{"compound": "monoclinic VNi₂PO₇", "space_group": "Cm", "system": "neutral vanadium antisite on the nickel site, 33-atom cell", "method": "TASK", "total magnetic moment per cell [μ_B]": 13, "maximum site-projected spin moment [μ_B]": 1.943}
{"compound": "monoclinic yttrium zinc oxide Y₂ZnO₄", "space_group": "C2/m", "system": "Ti(Y) defect (site 2 of 2), 1 in 8", "method": "DFT-PBEsol", "total magnetic moment per cell [μ_B]": 1, "maximum site-projected spin moment [μ_B]": 0.064}